Simulation summary

According to r2SCAN, neutral antisite Mo on the Ta sublattice (site 1 of 2) in tetragonal Ta2MoAlN2 (P4/nmm, #129) (simulation box of 48 atoms) has an electronic DOS in a window of about ±0.4 eV centered on the Fermi energy of 0.306 states/eV per atom.
According to r2SCAN+D3(BJ)+SOC, the hexagonal TiAuAl(11-20) surface (P6_3/mmc, #194) (6.6 Å thick) has an electron work function of 4.73 eV.
According to HSE06, monoclinic Zr8Pd5Pt3Sn2Ge2Si4 (Cm, #8) has an average volume per atom of 19.4 Å³ per atom.
According to mBEEF, a Ga atom occupying a Si lattice site in monoclinic trivanadium silicide (C2, #5) (on 1 of 8 sublattice sites) (remark: doubtful: it includes the strain energy of another functional's geometry) has a ΔE_sub of 1.16 eV.
According to r2SCAN, the monoclinic Ti2TaW2Mo4(001) surface (C2/m, #12) (20.1 Å thick) has a mean NN distance of 2.678 angstrom, a slab thickness between the outermost nuclei of 17.93 angstrom and a closest atom–atom distance of 2.599 angstrom.
According to EAM (force field), Ag2Cu5 (R-3m) has an average volume per atom of 13.7 Å³ per atom.
According to HSE06, the cubic Cs2ThCl6(111) surface (Fm-3m, #225) (12.3 Å thick) has a surface energy σ of 0.03 J/m².
According to MACE-MPA-0 (machine-learned potential), rhombohedral MgZn3V2O8 (R-3m, #166) has a G_VRH of 51.05 GPa, an aggregate Young's modulus Y (VRH) of 137.9 GPa, a maximum zone-centre phonon frequency ω_max of the modelled cell of 704.6 cm-1, an alloy formation enthalpy from the Fd-3m parent compounds Mg2VO4 and Zn2VO4 of -1.877 meV/atom, a Poisson's ratio ν_H in the Hill approximation of 0.351 and a v_L (polycrystal) of 6.771 km/s.
At the r2SCAN level, an Ag atom occupying a Rh lattice site (next to 6 Lu and 3 Sn) in trigonal LuRhSn (P31m, #157) (on 1 of 9 sublattice sites) shows an electronic DOS in a window of about ±0.4 eV centered on the Fermi energy of 0.433 states/eV per atom.
According to r2SCAN, a Co atom occupying a Pd lattice site (next to 4 Pd, 3 Zn and 4 Zr) in trigonal Zr2Pd4ZnAl (P-3m1, #164) (on 1 of 16 sublattice sites) has an electronic DOS in a window of about ±0.4 eV centered on the Fermi energy of 0.547 states/eV per atom.
At the MACE-MPA-0 (machine-learned potential) level, monoclinic YMo2W2Cu3O12 (C2/m, #12) shows a transverse sound velocity v_t of the polycrystalline aggregate of 2.748 km/s and a Debye temperature from elastic constants of 407.1 K.
According to GAM, a neutral Ba vacancy in Ba2LuBiO6 (Fm-3m) (30-atom cell) (remark: doubtful) has a calculated width of the largest electronic gap close to E_F of 1.964 eV.
According to HSE06, neutral antisite P on the Cu sublattice in hexagonal Sr2CoCuP2 (P-6m2, #187) (24-atom supercell, elemental reference states) (remark: doubtful: it includes the strain energy of another functional's geometry) has a defect formation enthalpy ΔH_f of -0.24 eV.
At the r2SCAN level, the monoclinic Tl2Cu2ZrS4(010) surface (C2/m, #12) (7.4 Å thick) shows an electron affinity (EA) of 3.55 eV.
According to r2SCAN, a neutral In vacancy in orthorhombic InAl2NP2 (Imm2, #44) (simulation box of 30 atoms) has a mean outward displacement of first-shell atoms from the defect site of -0.186 angstrom and a maximum displacement of a host atom from its unrelaxed position of 1.191 angstrom.
In experiments on undoped GaN (wurtzite, P63mc), the band gap is 3.4 eV (at Γ). According to HSE06, a Bi atom occupying a Ga lattice site in alpha-gallium mononitride (on 1 of 18 sublattice sites) has a calculated width of the largest electronic gap close to E_F of 1.729 eV and a calculated E_LUMO − E_HOMO of 1.729 eV.
At the r2SCAN level, cubic MgRh4Se8 (F-43m, #216) shows a ΔH_f of -0.57 eV atom⁻¹.
At the PBEsol level, the orthorhombic Ni5As2(110) surface (Ibam, #72) (10.3 Å thick) shows a surface energy σ of 1.36 J/m².
At the r2SCAN level, the trigonal V2W7(10-10) surface (P-3m1, #164) (7.6 Å thick) shows an electron work function of 4.26 eV.
According to HSE06, neutral antisite Pb on the Sn sublattice in rhombohedral Pb2CdSnSe4 (R-3m, #166) (simulation box of 32 atoms) has a calculated width of the largest electronic gap close to E_F of 0.654 eV and a calculated E_LUMO − E_HOMO of 0.654 eV.
According to PBEsol, triclinic CaAsSe3 (P1, #1) has a bulk modulus K of 22 GPa.
At the LDA+U level, the (110) surface of TiVO4 (I41md) (11.4 Å film) shows a maximum atom-resolved spin moment of 1.681 μ_B.
According to LDA, Mo substituting for Zr in ZrIrGa2 (Cmcm) (1 in 8) has an electronic DOS in a window of about ±0.4 eV centered on the Fermi energy of 0.402 states/eV per atom.
According to vdW-DF3-opt2, a Sc atom occupying a Mo lattice site in monoclinic WMoS2Te2 (P2_1/m, #11) (on 1 of 4 sublattice sites) has an electronic DOS in a window of about ±0.4 eV centered on the Fermi energy of 0.395 states/eV per atom.